| Crystal | Space group | System | Theory | Remark | Result |
|---|---|---|---|---|---|
| MgYCu2 | Fm-3m | Pd substituting for Cu, 6.25% Pd | DFT-r2SCAN | - | density of states N(E) averaged over approximately E_F ± 0.4 eV 0.613 states/eV per atom |
| LaCu2O4 | I41/a | - | DFT-HSE06 | - | density of states N(E) averaged over approximately E_F ± 0.4 eV 0.120 states/eV per atom; spin polarization P close to the Fermi level 100 %; maximum site-projected spin moment 0.480 μB |
| trigonal HfZrAsP | P-3m1 | Ta_Hf center, 1/8 substitution | MS-PBEl | - | density of states N(E) averaged over approximately E_F ± 0.4 eV 0.264 states/eV per atom |
| SrAu3Sn2 | P-1 | neutral Sn vacancy (8-fold site), 24-atom cell | DFT-r2SCAN | - | density of states N(E) averaged over approximately E_F ± 0.4 eV 0.327 states/eV per atom |
| perovskite-type CeRh3B | - | - | DFT-HSE06 | doubtful: the average over energy may be far from the value at the Fermi level itself, and can even change the other way | density of states N(E) averaged over approximately E_F ± 0.4 eV 1.301 states/eV per atom |
| tetragonal Ta4CuGa | P4/mcc | Nb_Ta center, 1/16 substitution | r2SCAN+SOC | - | density of states N(E) averaged over approximately E_F ± 0.4 eV 0.703 states/eV per atom |
| tetragonal Au4Cu4Ge | I4/mmm | Ga_Au center, 1/12 substitution | HISS | - | density of states N(E) averaged over approximately E_F ± 0.4 eV 0.234 states/eV per atom |
| TaSn2S3Se3 | P3m1 | neutral S-on-Se antisite (site 1 of 3), 36-atom cell | r2SCAN+D3(BJ) | - | density of states N(E) averaged over approximately E_F ± 0.4 eV 0.233 states/eV per atom |
| tetragonal In9Sn2Bi | P4/mmm | neutral C_i center, 24 atoms per supercell | DFT (LDA) | - | density of states N(E) averaged over approximately E_F ± 0.4 eV 0.477 states/eV per atom |
| orthorhombic MgY2Rh4P3 | C222 | Hf_Y center, 1/6 substitution | DFT-HSE06 | - | density of states N(E) averaged over approximately E_F ± 0.4 eV 0.294 states/eV per atom |
| hexagonal Mg6ZnIn2 | P-62m | - | DFT-PBEsol | - | density of states N(E) averaged over approximately E_F ± 0.4 eV 0.395 states/eV per atom |
| V3RuNi3Si5 | R3m | Ta substituting for V (site 2 of 3), 1 in 9 | r2SCAN+rVV10 | - | density of states N(E) averaged over approximately E_F ± 0.4 eV 0.450 states/eV per atom; spin polarization P close to the Fermi level 4.88 %; net spin magnetic moment per cell 6.139 μB; maximum site-projected spin moment 0.991 μB |
| hexagonal Hf4AlC3 | P63/mmc | N_C center (site 1 of 2), N doping level: 4.17% | DFT-r2SCAN | - | density of states N(E) averaged over approximately E_F ± 0.4 eV 0.212 states/eV per atom |
| LaY2Ni9 | C2/m | - | WC | - | density of states N(E) averaged over approximately E_F ± 0.4 eV 1.028 states/eV per atom |
| PdPtNi2Ge2 | P4mm | Ga substituting for Ge (next to 4 Ni, 1 Pd and 4 Pt), 1 in 8 | TM | - | density of states N(E) averaged over approximately E_F ± 0.4 eV 0.222 states/eV per atom |
| Ca3CoIn3Sn2 | P-62m | Cd substituting for Sn, 1 in 6 | HSE12s | doubtful: it relaxed to a cell whose proportions differ from the given one's by over 8% | density of states N(E) averaged over approximately E_F ± 0.4 eV 0.435 states/eV per atom |